Simulation summary

| formula | system | functional | remark | segregation energy at the most stable site, relative to the most stable site in bulk W (negative = bound) [eV] |
|---|---|---|---|---|
| B-doped Σ11(332)[1-10] symmetric tilt grain boundary in bcc W | 1.06 solute atoms per nm² | GGA-PBEsol | the same calculation in r2SCAN missed its lab check | -2.93 |